DFT results

Zr5N4 (I4/m, tetragonal) | MACE-MPA-0 (machine-learned potential) | bulk modulus: 197 GPa